Crystal, Symmetry, System, Method, Remark, Result
GaAl2BP4, P3m1, -, PET-OMAD-S (machine-learned potential), -, lowest ω_opt(Γ) (< 0 if imaginary) 70.70 cm-1
Ru2RhAl3, P4/mmm, -, GGA-PBEsol, -, average volume per atom 13.2 Å3/atom
Nb4Mo, I4/m, "biaxial ε_∥ = +1%, (001) plane", HSE06 hybrid DFT, -, density of states within about 0.2 eV of the Fermi energy 0.894 states/eV per atom
Ba3PtO4, I4/mmm, "biaxial ε_∥ = -1%, (001) plane", HSE06 hybrid DFT, -, computed E_g (direct) 2.949 eV; elastic strain energy 3.660 meV/atom; half-trace of the in-plane stress tensor (compression negative) -3.302 GPa
Ni2CuSi, I4/mmm, -, RPA@r²SCAN, -, formation energy per atom -0.29 eV per atom
Pd2AuSbSn, P3m1, -, DFT-LDA, -, density of states within about 0.2 eV of the Fermi energy 0.412 states/eV per atom
Cd2Sn2As2BiSb, C2, "uniaxial strain ∥ [100]: +2.4%, transverse dimensions constant", PBE0, -, "computed E_g (direct) 0.509 eV; elastic strain energy 4.107 meV/atom; uniaxial stress (+ tensile, − compressive) 1.688 GPa"
Zr4C2SSe, P-6m2, -, vdW-DF2, -, formation energy per atom -1.31 eV per atom
Ta2Se, P4/nmm, "+3% biaxial strain in the (001) plane, other dimensions held", r2SCAN meta-GGA, -, density of states within about 0.2 eV of the Fermi energy 0.532 states/eV per atom
AlBP2, R3m, -, PBEsol+D3(BJ), -, average volume per atom 15.5 Å3/atom
LaLuCu2O2S2, P4mm, -, DSH+SOC, -, computed E_g (direct) 2.925 eV
AgIn2AsS2, I-4m2, at 1 GPa, r2SCAN meta-GGA, -, average volume per atom 25.5 Å3/atom
ScHfN2, R-3m, -, HSE06 hybrid DFT, -, computed band gap E_g 0.00 eV
CaYIrRh3, R3m, -, CHGNet 0.3.0 (machine-learned potential), -, average volume per atom 18.2 Å3/atom
Mg2AuN, R3m, -, mBEEF, -, average volume per atom 14.1 Å3/atom
InAl4SbP4, Cm, -, GGA-PBEsol, doubtful, ⟨ε_∞⟩ 9.703; zero-frequency electronic refractive index (directional average) 3.115